Simulation summary

DFT-PBEsol predicts that ordered Ga₀.₅Al₀.₅N (space group R3m, No. 160) (+0.8% biaxial strain in the (0001) plane) has a strain normal to the (0001) plane of -0.328 %.
DFT-PBEsol gives ordered In₀.₅Al₀.₅N (space group P3m1, No. 156) (+0.8% biaxial strain in the (0001) plane) a strain normal to the (0001) plane of -0.466 %.
DFT-PBEsol gives α-quartz SiO2 (space group P3121) (+1% biaxial strain in the (0001) plane) a strain normal to the (0001) plane of -0.118 %.
DFT-PBEsol gives alpha-alane (AlH₃) (+1.5% biaxial strain in the (0001) plane) a strain normal to the (0001) plane of -0.464 %.
DFT-PBEsol gives AlN (+4.5% biaxial strain in the (0001) plane) a strain normal to the (0001) plane of -3.211 %.
PBE+D3(BJ) gives 2H-SnS₂ (+2% biaxial strain in the (0001) plane) (remark: doubtful) a strain normal to the (0001) plane of -1.756 %.
rev-vdW-DF2 predicts that SiC (space group P-6m2, No. 187) (-1.5% biaxial strain in the (0001) plane) has a strain normal to the (0001) plane of 0.303 %.
DFT-PBEsol predicts that InN (-0.8% biaxial strain in the (0001) plane) has a strain normal to the (0001) plane of 0.635 %.
DFT-r2SCAN gives ordered Si₀.₅Sn₀.₅ (space group P6₃mc, No. 186) (+2.25% biaxial strain in the (0001) plane) a strain normal to the (0001) plane of -0.689 %.
DFT-PBEsol predicts that Al₃Pt₂ (space group P-3m1, No. 164) (+1.5% biaxial strain in the (0001) plane) has a strain normal to the (0001) plane of -0.902 %.
rev-vdW-DF2 predicts that graphite (C) (space group P6₃/mmc, No. 194) (+1% biaxial strain in the (0001) plane) has a strain normal to the (0001) plane of 0.199 %.
DFT-PBEsol predicts that ordered Sc₀.₅In₀.₅N (space group P3m1, No. 156) (+1.2% biaxial strain in the (0001) plane) has a strain normal to the (0001) plane of -1.768 %.
DFT-r2SCAN gives HgBaO₂ (space group R-3m, No. 166) (-0.5% biaxial strain in the (0001) plane) a strain normal to the (0001) plane of 0.324 %.
DFT-r2SCAN predicts that GaBAs₂ (space group R3m, No. 160) (-2.25% biaxial strain in the (0001) plane) has a strain normal to the (0001) plane of 0.791 %.
DFT-PBEsol predicts that Ga₃Ni₂ (space group P-3m1, No. 164) (+1% biaxial strain in the (0001) plane) has a strain normal to the (0001) plane of -0.513 %.
DFT-PBEsol predicts that β-SrCN₂ (space group R-3m, No. 166) (-0.8% biaxial strain in the (0001) plane) has a strain normal to the (0001) plane of 0.534 %.